hybrid DFT (HSE06) run on amorphous Si₃N₄ capped with amorphous Al₂O₃, N atom (bonded to 4 Si at 1.82 to 1.94 Å; 4.4 Å into the amorphous Si3N4 from the interface) in a stack (remark: one small model of the interface) finished: ground-state N partial charge from intrinsic atomic orbitals = -1.03 e
PBE0-D3(BJ) run on gas-phase reaction Ga(MeCp)3 → Ga(MeCp)2 + MeCp (remark: not checked against measurements) finished: enthalpy of bond dissociation at 298 K = 235.7 kJ/mol, ΔrS(298 K, 1 bar) = 210 J/(mol K)